DFT results

When the aqueous conversion of [Hf(C6H4NO2)(OH)(H2O)5]²⁺ (dodecahedral, singlet, ligand bound by 1 carboxyl O and 1 ring N) to [Hf(C6H5NO2)(OH)2(H2O)3]²⁺ (octahedral, singlet, ligand bound by 1 carboxyl O, protonated at ring N) (balanced by liquid water; ligand, in any protonation state: picolinate) is calculated with r2SCAN-D4/SMD//B3LYP-D4 with no outer waters (remark: not checked against measurements), the standard-state Gibbs free energy change (25 °C) is -2.7 kJ/mol.
We ran LAK with a full core hole on r2SCAN geometries on an O atom (neighbours In at 2.08 Å (which has 5 O), In at 2.10 Å (4 O), In at 2.17 Å (6 O); 2.85 Å from the defect) at an O vacancy (charge 0; the missing O was bonded to 1 In, 1 Ga and 2 Zn; nearest metals Ga at 1.7 Å, Zn at 1.7 Å, In at 2.6 Å, Zn at 2.8 Å and Ga at 3.7 Å) in amorphous phase of InGaZnO₄ (3 K/ps quench) (broadening of 1 eV, energy axis shifted so the ZnO peak matches experiment) (remark: not checked against measurements; a learned potential made the glass) and found that its O K-edge absorption intensity at the top of peak 1 of 3 (as a cross section) is 1.06 Mb, its peak absorption cross section at the oxygen K edge (2nd peak out of 3) is 0.65 Mb and its O K-edge NEXAFS cross section at the 3rd of 3 maxima is 0.47 Mb.
We ran r2SCAN+rVV10//rev-vdW-DF2 on SiH₄ on Si-precovered Ru(101̄5) (5.9 Si/nm²) (slab area 1.35 × 10⁻¹⁴ cm² per cell) (remark: the same calculation in rev-vdW-DF2 missed its lab check on clean surfaces; it may split as it lands) and found that its Ead (negative = bound) is -2.25 eV.
When an O vacancy next to 2 substitutional N on 2 neighboring O sites, near the interface of amorphous HfO₂ on amorphous In₂O₃ (z = 0.0 Å into amorphous HfO₂, with z = 0 at interface 1) is calculated with DFT-HSE06 (remark: one site in one model; a lower state of another sort isn't counted; a lower structure may be missing; involves a charge at which two N have bonded as N2 or its anion; the defect moves or rebonds away from this site; an unsure charge correction; its depth differs with its charge; not checked against measurements), the reaction energy of passivation referenced to N₂ and O₂ molecules (exothermic < 0), Fermi level at amorphous In₂O₃ mid-gap is 3.57 eV.
We ran DFT-r2SCAN on an O atom (bonded to 2 Ga and 1 Zn; 3.64 Å from the defect) at interstitial H (charge +1; as a hydroxyl; nearest metals Ga at 2.2 Å, Zn at 2.3 Å, Zn at 2.3 Å, Zn at 2.7 Å and Zn at 2.8 Å) in non-crystalline In–Ga–Zn oxide with [In]:[Ga]:[Zn] = 1:3:6 (remark: such values missed their lab check; a learned potential made the glass; includes a lasting rearrangement of the glass) and found that its ¹⁷O NMR quadrupolar coupling parameter C_Q is 4.95 MHz and its ηQ is 0.08.
When the band of the bend of CH bonded to two C and Hf (mixed with the C-C stretch of CH bonded to two C and Hf; the 2nd highest in wavenumber of 5 such; 4 modes per cell) at the reacting site after the step O-H* + Hf(MeCp)2Me(OMe) → O-Hf(MeCp)2(OMe)* + CH4 on α-cristobalite SiO₂(101) surface with 4.9 single silanol groups per nm² (computational cell 1.6 nm² in area) is calculated with DFT-PBEsol (remark: not checked against measurements; another conformer than in r2SCAN+rVV10; the product may have lower forms; rough, from few k-points), the in-plane infrared intensity Ix + Iy per cell is 21 km/mol.
When Re adatom on free-standing O-doped 1H-WS₂ monolayer (one upper-face S replaced by O) (saddle-point geometry for through-sheet diffusion) is calculated with r2SCAN+rVV10, the nearest-neighbor Re–W distance is 2.41 Å and the energy required to deform the sheet is 7.98 eV.
We ran rev-vdW-DF2 on r2SCAN+rVV10 geometries on the reaction Si-O + H2 → Si-H + H-O of one molecule with one Si-O bond in MgSiO₃ in the amorphous state (bond with the minimum transition-state energy among those sampled) (remark: barely checked against measurements; a learned potential made the glass; probably about 0.2 eV too low, to judge by coupled cluster on molecules; the search is unsure in glasses with a metal) and found that its barrier to reaction from the molecule's energetically most favourable state beside the bond is 1.38 eV.
We ran DFT-HSE06 on a defect pair of Hf-site Ta and Hf-site La (Ta_{Hf}–La_{Hf}) in HfZrO₄ [Pc, monoclinic] (polar orthorhombic phase, Hf and Zr in alternate (001) planes, charge -1, spin 1/2, about C1 symmetry, nucleus: La with 8 O at 2.22 to 2.96 Å, part of the defect, 3.79 Å from the atom with the most spin) (remark: hardly checked against measurements for such a metal; the isotropic part lacks core polarization) and found that its eigenvalue of the ¹³⁹La hyperfine interaction tensor with the smallest absolute value is -1.11 MHz, its ¹³⁹La A-tensor principal component (intermediate in magnitude) is -3.56 MHz and its principal ¹³⁹La hyperfine coupling of largest magnitude is -3.80 MHz.
When Ni-site Ti (Ti_{Ni}) in NiSi₂ [Fm3̄m, cubic] is calculated with RPBE on r2SCAN geometries (remark: not checked against measurements), the heat of solution of titanium (references: bulk Ti and bulk Ni) is 1.78 eV.
We ran DFT-r2SCAN on a Ga atom (bonded to 4 O; 3.76 Å from the defect) at interstitial H (charge -1; as H on metal; nearest metals Ga at 1.8 Å, In at 1.9 Å, Ga at 3.1 Å, Ga at 3.3 Å and Ga at 3.3 Å) in non-crystalline In–Ga–Zn oxide with [In]:[Ga]:[Zn] = 1:3:2 (remark: not checked against measurements; a learned potential made the glass; usually not the lowest form at this charge; includes a lasting rearrangement of the glass; without the cell's charged background, about 0.2 eV higher per unit of positive charge; with the core hole its sign may differ) and found that its ΔEB(Ga 1s, initial state) with respect to the pristine-film Ga average is -0.03 eV and its initial-state chemical shift of the Ga 1s XPS binding energy from the same atom's defect-free value is -0.01 eV.
We ran DFT-PBEsol on S-substituted polar orthorhombic HfO₂ (Pca2_1) with S on 6.25% of the anion sites (Hf₃₂O₆₀S₄ supercell, zero stress) (remark: not checked against measurements) and found that its arithmetic mean of the Voigt and Reuss bulk moduli is 204 GPa and its Hill-averaged shear modulus is 90 GPa.
We ran HISS on Ga on Si's site next to vanadium (V, which isn't a vacancy) on Si's site in 4H-SiC [P63mc] (on the hexagonal site of Si and the quasi-cubic site of Si, net spin 0 μB at charge 0 and 1 μB at charge -1) (remark: this method missed its lab check) and found that its ε(0/-) − Ev is 1.51 eV and its Ec − ε(0/-) is 2.18 eV.
We ran DFT-r2SCAN on a complex of one oxygen vacancy and one added fluorine atom near the boundary between an amorphous Al₂O₃ film and bixbyite-phase In₂O₃(001) (located in bixbyite-type In₂O₃ at a distance of 4.7 Å from interface 1) (remark: one site in one model; not checked against measurements) and found that its binding energy (positive if bound) relative to interstitial F 7.2 Å into the bixbyite In2O3 (Fermi level at the VBM of bixbyite In2O3) is 3.29 eV.
When a C atom (bonded to H, 2 C and Pt, and to Al of the surface) of intact adsorbed Pt(MeCp)Me3 on pristine RuAl (110) facet (1.00 nm⁻² coverage) is calculated with r2SCAN on r2SCAN+rVV10 geometries (remark: partly dissociated, with a bond stretched by over 18%; at best metastable, as a reacted form is lower), the atoms-in-molecules (AIM) charge on C in the ground state is -0.38 e, the Bader charge of C with the core hole (hole charge included) is -1.14 e and the increase in the adsorbate's Bader electron population with the core hole (an overestimate of the charge transfer) is 0.78.
When a C atom (bonded to 3 H and Al; one of 2 alike) of intact adsorbed AlHMe2 on a-HfO₂ functionalized with OH at 6.7 groups/nm² (0.84 nm⁻² coverage) is calculated with r2SCAN on r2SCAN+rVV10 geometries (remark: one small patch, and a learned potential made the glass), the atoms-in-molecules (AIM) charge on C in the ground state is -0.67 e, the Bader charge of C with the core hole (hole charge included) is -1.33 e, the increase in the adsorbate's Bader electron population with the core hole (an overestimate of the charge transfer) is 0.12 and the range of initial-state C 1s core-level shifts among like atoms (max − min) is 0.09 eV.
We ran optB88-vdW//rev-vdW-DF2 on CHCC* decomposition to CH* and C2* over the N-terminated (101̄1) facet of epsilon-TaN (remark: not checked against measurements) and found that its reaction energy relative to isolated adsorbed species, without coadsorbate interactions is -0.73 eV.
We ran HSE06 ΔSCF on r2SCAN geometries on an O atom (neighbours Zn at 1.84 Å (which has 4 O), Zn at 1.88 Å (4 O), Zn at 1.89 Å (4 O); 3.08 Å from the defect) at an O vacancy holding two H (charge 0; as two H on metals; the missing O was bonded to 4 Zn; nearest metals Zn at 2.0 Å, Zn at 2.1 Å, Zn at 2.4 Å, Zn at 2.8 Å and Zn at 2.9 Å) in amorphous Ga-Zn oxide (Ga:Zn = 1:5) (remark: not checked against measurements; a learned potential made the glass; includes a lasting rearrangement of the glass) and found that its ΔBE(O 1s) relative to the O mean in the defect-free film is -0.91 eV.
We ran HSE06 on r2SCAN geometries on an In atom (neighbours O at 2.10, 2.10, 2.13 and 2.17 Å; nearest metal In at 3.25 Å; 2.25 Å from the defect) with the most spin in its sphere at an O vacancy holding one H (charge 0; as H on metal; the missing O was bonded to 2 In and 2 Ga; nearest metals Ga at 2.0 Å, In at 2.1 Å, Ga at 2.2 Å, In at 2.2 Å and Zn at 3.4 Å) in non-crystalline In–Ga–Zn oxide with [In]:[Ga]:[Zn] = 2:3:1 (remark: a learned potential made the glass; it may ionize in a larger cell; this form is never the stable one in HSE06) and found that its spin-up minus spin-down s-electron count in the atomic PAW sphere is 0.142 electrons, its α minus β p-electron population in the atom's PAW sphere is 0.069 electrons and its d-orbital spin population in the atom's PAW sphere is 0.008 electrons.
When a Ga atom (bonded to 6 O at 1.91 to 2.15 Å) in amorphous indium gallium oxide with an atomic In:Ga ratio of 1:2 (defect-free, melt-quenched sample 7) is calculated with r2SCAN with semicore states (remark: such values missed their lab check; a learned potential made the glass), the ⁷¹Ga NMR quadrupolar coupling parameter C_Q is 20.5 MHz.
We ran DFT-r2SCAN on an Re atom inserted into amorphous Ni₅₀Zr₅₀ (initial guess: largest voids, structure relaxed, mean across sites) (remark: a learned potential made the glass) and found that its Bader charge of Re at its equilibrium site is -1.39 e, its atoms-in-molecules (AIM) volume of Re at its stable site is 23.0 Å3, its magnetic moment of Re at rest (not at a saddle point) is 0 Bohr magnetons and its minimum interatomic distance to Re at its resting site is 2.48 Å.
When F on O's site next to Hf on Al's site in α-Al2O3 [R-3c] (charge -1, spin 1/2, about C1 symmetry, nucleus: O with 3 Al at 1.82 to 1.99 Å and 1 Hf at 2.12 Å, 2.12 Å from the atom with the most spin) is calculated with PBEsol on HSE06 geometries, the ¹⁷O A_iso is -8.21 MHz, the A_dip(¹⁷O) (A∥ = A_iso + 2A_dip) is -6.50 MHz, the ¹⁷O CQ is 2.62 MHz and the Voronoi spin population of the atom is 0.055 electrons.
When a defect pair of an O vacancy and Ga-site Ca (V_{O}–Ca_{Ga}) in monoclinic Ga₂O₃ (most stable geometry for each charge state) is calculated with DD-r2SCAN (remark: its two charges lie on unlike sites or axes; not checked against measurements), the ε(2+/+) − Ev is 1.17 eV, the pressure coefficient of the (+2/+1) transition level relative to the valence band maximum is 23 meV/GPa and the pressure coefficient of the (+2/+1) transition level relative to the conduction band, as depth below the CBM is 22 meV/GPa.
When a defect pair of a Li interstitial defect and a Ga-on-As antisite (Liᵢ–Ga_{As}) in GaAs (charge 0, Cs but nearly C3v symmetry, local vibrational mode: the 2nd highest of 4) is calculated with RPBE at r2SCAN's lattice, the ω_harm (64-site cell, 1 k-point) is 348 cm-1.
We ran r2SCAN+rVV10 with HSE06 band edges on I on Se's site in α-GeSe [Pnma] (in the growth that favours it most, with chemical potentials relative to the elements of -1.06 eV for I and -0.45 eV for Se) (remark: not checked against measurements) and found that its defect formation energy at the valence band maximum (q = +1) is 0.86 eV and its formation energy with the Fermi level at midgap is 1.53 eV.
When an Mo atom inserted into amorphous CaMgSi₂O₆ (total charge 0, sample mean over the set of cells) is calculated with DFT-r2SCAN (remark: a learned potential made the glass), the Bader net charge qB of Mo at the top of the migration barrier is 0.53 e, the saddle-point net spin moment for migration is 3 Bohr magnetons, the NN distance of Mo (migration transition state, TS) is 2.14 Å and the transition-state strain energy of the glass matrix for migration is 4.52 eV.
We ran transition-state theory on r2SCAN+rVV10 on a stepped Ag(100) surface with a single Nb adatom at a close-packed step (remark: this method missed its lab check on barriers; the adatom is metastable, as it's lower once it enters or rearranges the surface) and found that its rate constant k(25 °C) per path for terrace hops is 200 s⁻¹, its rate constant k(100 °C) per path for terrace hops is 22000 s⁻¹, its rate constant k(250 °C) per path for terrace hops is 4.7e+06 s⁻¹ and its rate constant k(400 °C) per path for terrace hops is 9.1e+07 s⁻¹.
When Si₂H₆(ads) → SiH₃SiH₂(ads) + H(ads) on MoSi₂(112) (tetragonal, Si termination, O precoverage 7.3 nm⁻²) (slab area 1.24 × 10⁻¹⁴ cm² per cell) is calculated with harmonic transition-state theory on r2SCAN+rVV10//rev-vdW-DF2 (remark: the same calculation in rev-vdW-DF2 missed its lab check on clean surfaces' barriers; the surface itself rearranges; the layer rearranges into a lower form than its reference; counts from the reactant's rearranged layer; may include a further rebuilding of the surface; a lower path may have been missed), the log10(k_rev/s⁻¹) at 300 °C, per site at unit coverages is 5.8.
We ran r2SCAN+rVV10 on a free-standing (100) film of 6 cation layers cut from polar orthorhombic (Pca21) Hf0.5Zr0.5O2 (polar axis c, Hf and Zr in alternate planes, 1×2 cell, bare, doped with 2 La for Hf and 1 O vacancy per 51 Å² cell, dopants in the second cation layer at the face with the lower vacuum level before doping) (remark: not checked against measurements) and found that its mean bond-vector displacement upon doping in cation plane 1, counted from the undoped film's higher-vacuum-level face is 0.01 Å, its mean bond-vector displacement upon doping in cation plane 2, counted from the undoped film's higher-vacuum-level face is 0.02 Å, its mean bond-vector displacement upon doping in cation plane 3, counted from the undoped film's higher-vacuum-level face is 0.04 Å, its mean bond-vector displacement upon doping in cation plane 4, counted from the undoped film's higher-vacuum-level face is 0.14 Å, its mean bond-vector displacement upon doping in cation plane 5, counted from the undoped film's higher-vacuum-level face is 0.51 Å and its mean bond-vector displacement upon doping in cation plane 6, counted from the undoped film's higher-vacuum-level face is 0.60 Å.
We ran r2SCAN on HSE06 geometries on a defect pair of a Cr interstitial defect and a substitutional Au atom (Crᵢ–Au_{Si}) in Si (charge +1, spin 1, about C3v symmetry, nucleus: Si with 3 Si at 2.33 Å and 1 Au at 2.36 Å, 4.95 Å from the atom with the most spin) (remark: may be spin-contaminated) and found that its Voronoi spin population of the atom is -0.161 electrons.
When an O atom (of a hydroxyl; neighbours Ga at 1.87 Å (which has 4 O), Ga at 1.88 Å (4 O); H at 1.014 Å; 1.01 Å from the defect) at interstitial H (charge +1; as a hydroxyl; nearest metals Ga at 2.3 Å, Ga at 2.4 Å, Ga at 2.7 Å, Ga at 2.8 Å and In at 2.9 Å) in amorphous indium gallium oxide with an atomic In:Ga ratio of 1:1 is calculated with r2SCAN ΔSCF (remark: a learned potential made the glass; without the cell's charged background, about 0.2 eV higher per unit of positive charge), the ΔBE(O 1s) relative to the O mean in the defect-free film is 2.05 eV.
When an Cs atom inserted into amorphous Si₂N₂O (total charge +1, sample mean over the set of cells) is calculated with r2SCAN+rVV10 on r2SCAN geometries (remark: not checked against measurements; a learned potential made the glass; the guest binds to a flaw of the glass in some cells; the glass settles at the lowest site, which raises the barrier; a lower path may be missing), the energy barrier to migrate 10 Å from the most stable site is 7.51 eV.